First-principles data

According to HISS, Zr3Ti3Ge2P in P-62m has an average DOS within approximately ±0.2 eV of the Fermi level of 0.172 states/eV per atom.

At the rev-vdW-DF2 level, Si2CGe in Pmn2_1 (+2.4% [010] uniaxial strain, lateral dimensions fixed) shows an average DOS within approximately ±0.2 eV of the Fermi level of 0.172 states/eV per atom.

At the WC level, CaPtAs in P-6m2 (on the lattice of LaPtAs) shows an average DOS within approximately ±0.2 eV of the Fermi level of 0.482 states/eV per atom and an average v_F of 5.825 10⁵ m/s.

According to WC, PtAg2In in I-4m2 has an average DOS within approximately ±0.2 eV of the Fermi level of 0.342 states/eV per atom and an average v_F of 10.43 10⁵ m/s.

According to DFT (r2SCAN), Mg5Au3 in Cmmm has an average DOS within approximately ±0.2 eV of the Fermi level of 0.265 states/eV per atom.

According to AM05, Cu2Al7 in P-31m (lattice parameters set to Ag2Al7 values) (remark: doubtful) has an average DOS within approximately ±0.2 eV of the Fermi level of 0.365 states/eV per atom.

At the WC level, LaNi4Sn in Cmmm shows an average DOS within approximately ±0.2 eV of the Fermi level of 0.750 states/eV per atom.

According to hybrid DFT (HSE06), D022 NbAl3 in I4/mmm ((110) biaxial strain, ε = -2.4%) has an average DOS within approximately ±0.2 eV of the Fermi level of 0.112 states/eV per atom, an E(ε) − E(0) of 21.30 meV atom⁻¹ and a mean in-plane normal stress in the tension-positive convention of -9.500 GPa.

According to PBEsol+SOC, Tl2VF6 in Fm-3m (uniaxial strain ε = -0.8% along [111]) (remark: doubtful: the average over energy may be far from the value at the Fermi level itself, and can even change the other way) has an average DOS within approximately ±0.2 eV of the Fermi level of 0.865 states/eV per atom.

According to DFT (r2SCAN), Mg3Pd2PtGa3 in P-62m has an average DOS within approximately ±0.2 eV of the Fermi level of 0.381 states/eV per atom.

At the DFT (PBEsol) level, BaLaCu4 in P6/mmm (lattice parameters set to BaLaZn4 values) shows an average DOS within approximately ±0.2 eV of the Fermi level of 0.568 states/eV per atom, a ħω_p (directional average) of 3.638 eV, a basal-plane Drude plasma energy ħω_p of 4.237 eV, a Drude ħω_p (c-axis component) of 1.951 eV, a directionally averaged resistivity–mean free path product of 18.30 10⁻¹⁶ Ω m² and an in-plane ρλ product of 14.09 10⁻¹⁶ Ω m².

According to vdW-DF, HfTaNbC3 in P3m1 ((11-20) biaxial strain, ε = -1.2%) has an average DOS within approximately ±0.2 eV of the Fermi level of 0.279 states/eV per atom.

At the DFT (PBEsol) level, CaHfPt2Sn in I-4m2 shows an average DOS within approximately ±0.2 eV of the Fermi level of 0.620 states/eV per atom.

According to r2SCAN+D3(BJ)+SOC, Hg2Ag3 in C2/m has an average DOS within approximately ±0.2 eV of the Fermi level of 0.256 states/eV per atom.

At the DFT-LDA level, Sc2Zn in I4/mmm shows an average DOS within approximately ±0.2 eV of the Fermi level of 1.440 states/eV per atom and an average v_F of 1.766 10⁵ m/s.

According to r2SCAN-L, Ru2CuAl in P4/mmm (lattice parameters set to Pt2CuAl values) has an average DOS within approximately ±0.2 eV of the Fermi level of 1.114 states/eV per atom and an average v_F of 3.222 10⁵ m/s.

According to DFT (r2SCAN), MgCu2VTe4 in I-42m has an average DOS within approximately ±0.2 eV of the Fermi level of 0.512 states/eV per atom, a spin polarisation in the vicinity of the Fermi level of 73.01 % and a maximum atom-resolved spin moment of 1.783 Bohr magnetons.

According to r2SCAN+D3(BJ), TiPtS2Se2 in P3m1 (uniaxial strain ε = -3% along [1-100]) has an average DOS within approximately ±0.2 eV of the Fermi level of 0.105 states/eV per atom, an E(ε) − E(0) of 7.530 meV atom⁻¹ and a stress along the uniaxial loading direction (positive for tension) of -3.784 GPa.

According to DFT-LDA, Cu5Si in R32 (lattice parameters set to Cu5Ge values) has an average DOS within approximately ±0.2 eV of the Fermi level of 0.284 states/eV per atom.

According to DFT (r2SCAN), AuSn2 in R-3m (+1.5% shear strain between [11-20] and [0001]) has an average DOS within approximately ±0.2 eV of the Fermi level of 0.478 states/eV per atom, an average v_F of 9.842 10⁵ m/s, an E(ε) − E(0) of 0.120 meV atom⁻¹ and a shear stress of 0.081 GPa.

According to mBEEF, Hf2ZrWN4 in P3m1 has an average DOS within approximately ±0.2 eV of the Fermi level of 0.323 states/eV per atom.

At the DFT (r2SCAN) level, ordered AlSnSe1.5S0.5 in Fmm2 (-4.5% [010] uniaxial strain, lateral dimensions fixed) shows an average DOS within approximately ±0.2 eV of the Fermi level of 0.229 states/eV per atom, an E(ε) − E(0) of 9.134 meV atom⁻¹ and a stress along the uniaxial loading direction (positive for tension) of -2.791 GPa.

According to N12, La2PtCuC in P4/mmm (lattice parameters set to La2CoCuC values) has an average DOS within approximately ±0.2 eV of the Fermi level of 0.755 states/eV per atom.

At the DFT (PBEsol) level, Pt6AuAs in Fm-3m shows an average DOS within approximately ±0.2 eV of the Fermi level of 0.949 states/eV per atom, an arithmetic mean of the Voigt and Reuss shear moduli of 42.60 GPa, a VRH Young's modulus of 120.7 GPa, an elastic stiffness c11 of 282.8 GPa, an elastic stiffness c12 of 223.7 GPa and an elastic stiffness c44 of 54.46 GPa.

At the rVV10 level, LaInAl in P6_3/mmc (remark: doubtful) shows an average DOS within approximately ±0.2 eV of the Fermi level of 0.624 states/eV per atom.

At the revTPSS level, ZrTiAu in Imma (lattice parameters set to ZrTiIr values) shows an average DOS within approximately ±0.2 eV of the Fermi level of 1.330 states/eV per atom.

According to AM05, Sc3C in R-3c (lattice parameters set to Sc3O values) has an average DOS within approximately ±0.2 eV of the Fermi level of 1.325 states/eV per atom.

At the vdW-DF-C09 level, CaAlNbIr2 in I-4m2 shows an average DOS within approximately ±0.2 eV of the Fermi level of 0.827 states/eV per atom.

At the DFT (PBEsol) level, AgCu in P4/nmm shows an average DOS within approximately ±0.2 eV of the Fermi level of 0.280 states/eV per atom, an average v_F of 10.92 10⁵ m/s, a ħω_p (directional average) of 8.526 eV, a basal-plane Drude plasma energy ħω_p of 8.699 eV, a Drude ħω_p (c-axis component) of 8.168 eV and a directionally averaged resistivity–mean free path product of 8.038 10⁻¹⁶ Ω m².

According to DFT (r2SCAN), ScMnNiPt in F-43m has an average DOS within approximately ±0.2 eV of the Fermi level of 0.637 states/eV per atom, an average v_F of 5.081 10⁵ m/s, a spin polarisation in the vicinity of the Fermi level of -24.24 % and a maximum atom-resolved spin moment of 4.185 Bohr magnetons.

At the rSCAN level, MgAl in P4/mmm shows an average DOS within approximately ±0.2 eV of the Fermi level of 0.372 states/eV per atom and an average v_F of 12.22 10⁵ m/s.

At the hybrid DFT (HSE06) level, Cr4Zn in I4/m shows an average DOS within approximately ±0.2 eV of the Fermi level of 0.449 states/eV per atom, an elastic stiffness c11 of 274.0 GPa, an elastic stiffness c12 of 268.4 GPa, an elastic stiffness c13 of 154.4 GPa, an elastic stiffness c33 of 400.7 GPa and an elastic stiffness c44 of 72.07 GPa.